Ti₂NbFe₂Pd (No. 139) was studied in DFT-HSE06, where its theoretical band gap equals 0.0 eV.

CuCdGaSe3 (Cm) was studied in DFT-HSE06, where its theoretical band gap equals 0.9 eV.

Within r2SCAN+D3(BJ), O1-NiO₂ (strained +1.2% in shear between [11̄00] and [0001]) is found to have a theoretical band gap of 1.3 eV.

Within LDA (VWN), Sn₄Te₄SeS (No. 10) is found to have a theoretical band gap of 0.0 eV.

Within DFT-PBEsol, Sr₂AgAu₄Sb₃ (No. 115) (in the unit cell of Ba₂AgAu₄Sb₃) is found to have a theoretical band gap of 0.0 eV.

Within PBEsol+SOC, FeAuNi (I4mm) is found to have a theoretical band gap of 0.0 eV.

damiaoite (PtIn₂) was studied in DFT-r2SCAN, where its theoretical band gap equals 0.0 eV.

Within HSE06+D3(BJ), Hf₂Se₃Te (No. 156) (uniaxial strain ∥ [11̄00]: -0.75%) is found to have a theoretical band gap of 0.0 eV.